According to rev-vdW-DF2, NbMoRu6 (P4/mmm) (+3% biaxial strain in (001), no Poisson relaxation) has a density of states within about 0.2 eV of the Fermi level of 1.151 states/eV per atom, an energy relative to the unstrained cell of 48.54 meV/atom and a mean in-plane stress, positive in tension of 16.87 GPa.
According to GGA-PBEsol, SbAlNP (R3m) has a density of states within about 0.2 eV of the Fermi level of 0.230 states/eV per atom and a mean Fermi velocity of 12.55 10⁵ m/s.